DFT results

SnZnSSe [P3m1, #156]; evGW0@r2SCAN; calculated smallest direct gap 1.965 eV
ordered Ga₀.₂₅Sc₀.₂₅Al₀.₅N [I-4m2, #119]; PET-OMAD-S (machine-learned potential); volume 9 Å³ per atom